DFT results

Within PBEsol, ZnAgGaSe2S in P1 (remark: doubtful) is found to have a hole mass (harmonic mean over directions) of 0.897 m_e.

HfReS2Te2 in #156 was studied in HSE06 (remark: doubtful: it includes the strain energy of another functional's geometry), where its energy of formation equals -0.54 eV per atom.

SnPtO4 in #10 was studied in PBEsol, where its lattice constant a equals 4.595 Å, its lattice constant b equals 3.200 Å, its lattice constant c equals 4.672 Å, its density equals 9.134 g/cm³, its mean distance to the nearest neighbour equals 2.008 Å and its β of the conventional cell equals 90.48 °.

Within HSE06, CaSr2As2 in #164 is found to have a calculated smallest direct gap of 1.223 eV.

Ag3Au5 in Amm2 was studied in EAM (force field), where its volume equals 16.9 Å³ per atom.

Within PBEsol, Sr2H2O2ClBr in #156 is found to have a mean electron mass of 0.37 electron masses.

CdZn3Se2Te2 in #8 was studied in PBEsol (remark: without LO-TO splitting), where its top optical phonon equals 210 cm⁻¹.

Mo2RhAg in #47 (on the lattice of Mo2RhNi) was studied in PET-OMat-S (machine-learned potential) (remark: without LO-TO splitting), where its top optical phonon equals 262 cm⁻¹.